First-principles data

formula, symmetry, functional, result
ThNiAs, I41md, r²SCAN, interband ε_2 averaged over 800–2500 nm 23
K7CaLu2B15O30, No. 155, r²SCAN, G-modulus 21.5 GPa; elastic modulus 55.8 GPa; ν 0.30; ρ_calc 2.91 g/cc; B 46.3 GPa; universal anisotropy index (5G_V/G_R + K_V/K_R − 6) 4.4